Computed values

Formula	Space group	Case	Method	Remark	Result
ZrO2	Pca21	interstitial Fe, with the pure elements as reservoirs	r²SCAN with HSE06 band edges	a lower state may be missing; not checked against measurements	midgap formation energy 2.79 eV; favored charge state for the Fermi level at the gap center 2 e
amorphous oxide with a metal composition of In:Ga:Zn = 1:2:1	-	Ga atom (bonded to 4 O; 3.09 Å from the defect) at interstitial H (charge -1; as a hydroxyl; nearest metals Ga at 2.4 Å, Zn at 2.6 Å, In at 3.0 Å, Ga at 3.1 Å and Ga at 3.5 Å)	r²SCAN	not checked against measurements; a learned potential made the glass; it may ionize in a larger cell; metals trap two of the electrons, and in HSE06 such forms are almost never as stable as charge +1; without the cell's charged background, about 0.2 eV higher per unit of positive charge; with the core hole its sign may differ	initial-state Ga 1s core-level binding energy shift relative to the Ga average in the defect-free film -0.53 eV; Ga 1s binding energy shift in the initial-state approximation, relative to the same atom without the defect -0.40 eV
amorphous oxide with a metal composition of In:Ga:Zn = 2:3:1	-	O atom (bonded to 1 In and 2 Ga; to 1 In, 1 Ga and 1 Zn without the defect; 3.20 Å from the defect) at interstitial H (charge +1; as a hydroxyl; nearest metals Ga at 2.5 Å, In at 2.6 Å, Zn at 2.7 Å, In at 2.8 Å and Ga at 2.8 Å)	HSE06 on r²SCAN geometries	such values missed their lab check; a learned potential made the glass	¹⁷O C_Q 3.92 MHz
diamond-cubic Ge	Fd-3m	Cu on Ge's site, with the pure elements as reservoirs	HSE	an unsure finite-size correction; not checked against measurements	charge-state 0 formation energy (EF at the VB maximum) 1.92 eV
H diffusion along the coincidence interface of Cu(111) with β-Si3N4(0001)	-	matched at 9:1 surface cells, rotated by 0°, Si3N4 strained by -0.3% and -0.3%	r²SCAN	this method missed its lab check; an idealized interface	relative stability of substitutional H (energy above the lowest-energy H state there) 0.48 eV; interstitial H energy relative to the most stable H site there 0.00 eV
amorphous oxide with a metal composition of In:Ga:Zn = 1:3:6	-	Zn atom (bonded to 4 O; 3.31 Å from the defect) at interstitial H (charge -1; as H on metal; nearest metals Ga at 1.6 Å, Ga at 2.0 Å, Ga at 2.9 Å, In at 3.0 Å and Zn at 3.3 Å)	r²SCAN	such values missed their lab check; a learned potential made the glass; usually not the lowest form at this charge	⁶⁷Zn NQCC (C_Q) -32.2 MHz; asymmetry parameter of the nuclear quadrupole interaction 0.85
amorphous Si2N2O surface bearing 1.7 NH2 groups, 3.4 OH groups and 3.4 NH groups per square nanometer	-	etch step (*NH)(*O)SiF2 + HF(g) + H2O(g) → (*NH)SiF3 + *OH + H2O(g) (HF breaking the Si-O back bond, with H2O as the proton's relay; once the site has reacted with 1 HF), at the Si that starts bonded to F at 1.58, F at 1.60, O at 1.62 and N at 1.68 Å, whose 1.62 Å bond breaks, 1.18 nm² cell	rev-vdW-DF2//r²SCAN+rVV10	r2SCAN+rVV10 missed its lab check on barriers; a higher saddle may lie on the way; a lower path may exist; its edge-sharing tetrahedra may be unusually reactive; one patch of a glass that a learned potential made; one site of one small amorphous model; the saddle covers only a later part of the step; the saddle covers only part of the step; the surface is metastable, as it has a lower form	E(TS) − E(adsorbed products) 2.15 eV
isolated Cr adatom on Ru(0001) at an A step (square microfacet)	-	-	transition-state theory on PBEsol	the same calculation in r2SCAN+rVV10 missed its lab check on barriers; functionals disagree on its spin	jump rate per path over the step edge to the lower terrace at 25 °C 110 s⁻¹; jump rate per path over the step edge to the lower terrace at 100 °C 18000 s⁻¹; jump rate per path over the step edge to the lower terrace at 250 °C 5.7e+06 s⁻¹; jump rate per path over the step edge to the lower terrace at 400 °C 1.4e+08 s⁻¹
silicon (space group Fd-3m) with a substitutional beryllium concentration of 1.5×10²¹ atoms/cm³ (3.12 at.%)	-	periodic array of neutral dopants, at the undoped r2SCAN lattice, no spin-orbit coupling	LAK on r²SCAN geometries	not checked against measurements; the band is ill-defined at some k-points; the Fermi level is uncertain	Fermi level position below the valence band maximum 0.620 eV; conduction band minimum relative to the Fermi level 1.602 eV
surface step Al(CH3)2Cl(ads) → Al(CH3)Cl(ads) + CH3(ads) on Al/Co-terminated CoAl(110) with a preadsorbed Cl coverage of 6.6 nm⁻²	-	0.91 nm² cell	harmonic transition-state theory on rev-vdW-DF2	this method missed its lab check on clean surfaces' barriers; an adsorbed state may be short-lived; the program warned about an electronic state; the layer rearranges into a higher form than its reference, and a lower one may exist; may be too fast, as any rise to the separated fragments isn't counted	log10 of the forward rate coefficient in s⁻¹ at 200 °C 9.2; log10 of the forward rate coefficient in s⁻¹ at 300 °C 9.7; log10 of the forward rate coefficient in s⁻¹ at 400 °C 10.1
AlAs	F-43m, no. 216	substitutional S on the As site at the Al-core 90° Shockley partial, Burgers vector 1/6⟨112⟩, line along ⟨110⟩, glide plane (111), core structure: glide set, with the double-period reconstruction, one defect per 16.1 Å of line	dielectric-dependent r²SCAN hybrid on r²SCAN geometries	the same calculation in r2SCAN missed its lab check in Si; includes the potential of a charged line, which depends on the cell	binding energy to the dislocation in charge state +1 (positive = attractive) 0.70 eV
formation of ZnBr(OH)(H2O)2 and SeH2 from HBr and Zn(OH)(SeH)(H2O)2 in aqueous solution	-	undissociated molecules at 1 mol/L in pure water, no explicit solvent	r²SCAN-D4/SMD//B3LYP-D4	checked against only a few measurements	reaction free energy at 25 °C -55.3 kJ/mol
initially bare rutile GeO2(110), after replacing 2.8 O per nm² by 2 F each	-	1.07 nm² cell	r²SCAN+rVV10	sensitive to the slab's thickness	pre-modification mean Bader charge of surface Ge that becomes bonded to 1 added F 2.54 e; mean atoms-in-molecules (AIM) Bader charge after the modification for surface Ge having 1 added F in its coordination shell 2.61 e; ⟨d(Ge–O)⟩ of the intact back bonds before modification for surface Ge bonded to 1 of the added F atoms 1.907 Å; mean bond distance from surface Ge carrying 1 added F to its back-bonded O neighbors, intact bonds, after modification 1.900 Å
Al3Zr	I4/mmm, no. 139	D023 structure	RPBE on rescaled r²SCAN geometries	not checked against measurements	bulk ballistic conductance per unit area along [1-1-1] at room temperature 0.305 ×10¹⁵ S/m²
amorphous oxide with a metal composition of In:Ga:Zn = 3:2:1	-	O atom (bonded to 1 In, 1 Ga and 1 Zn at 1.82 to 2.03 Å), defect-free, quenched sample 8	LAK on r²SCAN geometries	such values missed their lab check; a learned potential made the glass	¹⁷O C_Q 3.84 MHz
HfZrO4	Pc, no. 7	Ga(Hf)–Ti(Hf), an ordered alloy, in its lowest form at each charge	DD-r²SCAN	the pair may not be bound; the supercell may bias an open shell's anisotropy; not checked against measurements	∂E^f/∂ε_biax, (001) plane, tensile ε > 0, q = -2, EF = VBM 11 meV/%; strain derivative of the defect formation energy under uniaxial tension along [100], charge state -2, Fermi level at the VBM 19 meV/%
gaseous MoCl5(OSiMe3)⁻	-	doublet, anion of: pentachloro(trimethylsiloxo)molybdenum	ωB97X-D3(BJ)	-	shortest Mo–Cl bond length (central atom to ligand) 2.321 Å; longest Mo(center)–Cl(ligand) distance 2.400 Å; Mo–O interatomic distance 1.795 Å; min ∠Cl-Mo-Cl 86 °; largest Cl–Mo–Cl bond angle 179 °; smallest angle subtended at molybdenum by its chlorine and oxygen neighbours 87 °
amorphous oxide with a metal composition of In:Ga:Zn = 5:1:3	-	O atom (bonded to 3 In and 1 Zn; 3.24 Å from the defect) at an O vacancy with one H 3.7 Å away (charge +1; as H on metal; the missing O was bonded to 3 In and 1 Zn; the metals nearest to the vacant site are Zn at 1.6 Å, In at 2.1 Å, In at 2.6 Å, Zn at 3.0 Å and In at 3.0 Å)	LAK on r²SCAN geometries	such values missed their lab check; a learned potential made the glass	¹⁷O C_Q -2.42 MHz
the aqueous cleavage of the Si-H bond of SiH2(OH)-H by OH⁻	-	3 further explicit waters, etchant at 1 mol/L, associative path	ωB97M-V/SMD//B3LYP-D4	this method missed its lab check	Gibbs energy of activation at 25 °C taken as the largest increase from the reactants or any preceding minimum 56.2 kJ/mol; log10 of the pseudo-first-order Eyring rate constant per bond in s⁻¹ at 25 °C and 1 mol/L etchant 2.9; Eyring log(k2/M⁻¹ s⁻¹) per bond at 25 °C and infinite dilution 5.0
Sc_Ta defect at a depth of 3.3 Å in N-terminated ε-TaN(10-11)	-	-	BEEF-vdW on rescaled rev-vdW-DF2 geometries	the same calculation in rev-vdW-DF2 missed its lab check on pure metals	E_f(Sc_Ta) with respect to solid Sc and Ta -0.47 eV
unfunctionalized RuAl(110)	-	ordered monolayer of the alkyne C14H26 (R-C≡CH → RCC* + ½ H2, R = dodecyl), 5.32 molecules per nm², 2 per cell	rev-vdW-DF2	this kind of calculation missed its lab check; r2SCAN+rVV10's magnetism here may be an artefact; such tilts were far too large	mean tilt angle θ of the tails relative to the surface normal 27.5 °
clean (100)-oriented TiN surface	-	O atom (bonded to C and Si, and to Ti of the surface; O-C 1.42 Å, O-Si 1.78 Å, O-surface Ti 2.10 Å; one of 2 alike) of intact adsorbed Si(OEt)4, coverage 0.86 per nm²	PBEsol ΔSCF on r²SCAN+rVV10 geometries	not checked against measurements; the hole is probably overscreened in this small cell	core-level O 1s binding-energy shift (relative to O bonded to C and Si in gaseous Si(OEt)4, after adding the adsorbate-free surface's work function) -1.91 eV
amorphous GaZnO_x (Ga/Zn = 1/5)	-	O atom (bonded to 2 Ga and 1 Zn; 3.48 Å from the defect) at interstitial H (charge +1; as a hydroxyl; nearest metals Zn at 2.3 Å, Zn at 2.4 Å, Zn at 2.4 Å, Ga at 2.6 Å and Zn at 3.1 Å)	HSE06 on r²SCAN geometries	such values missed their lab check; a learned potential made the glass; includes a lasting rearrangement of the glass	¹⁷O C_Q 4.98 MHz
amorphous oxide with a metal composition of In:Ga:Zn = 2:1:2	-	O atom (bonded to 1 In, 1 Ga and 2 Zn at 1.86 to 2.25 Å), defect-free, quenched sample 7	r²SCAN with semicore states	such values missed their lab check; a learned potential made the glass	¹⁷O C_Q 1.66 MHz